bare Ru(0001) versus amorphous HfO2 with 6.7 OH per nm², initial uptake of HfCl4 after the inhibitor iodoethane (100 Pa; a layer with a one-molecule gap in each cell wherever it stays), precursor at 10 Pa by transition-state theory on rev-vdW-DF2//r²SCAN+rVV10 (no better than guessing on published processes) (remark: this method missed its lab check on sticking probabilities; first steps on ideal surfaces, not a film's selectivity; one patch of a glass that a learned potential made; this approach missed its lab check on selectivity; uptake on HfO2 may be too high; uptake on Ru(0001) may be too high) => log10[uptake rate on Ru(0001) / uptake rate on HfO2] at 150 °C 0.0, log10[uptake rate on Ru(0001) / uptake rate on HfO2] at 250 °C 0.0, log10[uptake rate on Ru(0001) / uptake rate on HfO2] at 350 °C 0.0